Simulation summary

Formula; Symmetry; Functional; Magnetic moment per atom [μB/atom]
CsFePO4; Pnma; r²SCAN+rVV10; 0.00
ZrSi2S6; C222; optB86b-vdW; 0.00
ScNi5; P6/mmm; r2SCAN; 0.32
La2MnFeO6; R-3; r²SCAN+U; 0.70
K3Au4Te8; P4/m; r²SCAN+rVV10; 0.00
Mg2Ni5B4; Fmmm; r2SCAN; 0.00
Fr4TlIBr4; Cmcm; r²SCAN+rVV10; 0.00
MnFe2GeO6; R3; r²SCAN+U; 0.50
Tl2Cd2Te3; Pnma; r2SCAN; 0.00
tungsten hexachloride; R-3; r2SCAN; 0.00
Lu3BC; Pm-3m; r2SCAN; 0.00
RuTeSe; P2_13; r2SCAN; 0.00
RbVF3; P6_3/mmc; r²SCAN+U; 0.00
LiSrScF6; P312; r2SCAN; 0.00
LiBaBr3; P2_1/m; r2SCAN; 0.00
ScMg3; Pm-3m; PBEsol; 0.00
TcAlB; Cmcm; r2SCAN; 0.00
YO(OH); Pmn21; PBE; 0.00
Sr2OI3; I4/m; r²SCAN+rVV10; 0.00
silicon arsenide; Amm2; r2SCAN; 0.00
Sc3Ni2Si2; C2/m; PBE; 0.00
CoCrO(AsO4); C2/c; HSE06; 0.00
C8H6O4S2; P-1; r²SCAN+D4; 0.00
LiYCuZn; P4/nmm; r2SCAN; 0.00